First-principles data

Within HSE06, a neutral vacancy on the Ca sublattice (5-fold site) in orthorhombic calcium niobium nitride (Ca3NbN3) (Cmcm, #63) (28-site supercell) (remark: doubtful) is found to have a calculated largest gap near E_F of 0.560 eV and a M_tot per cell of 0.000 μB.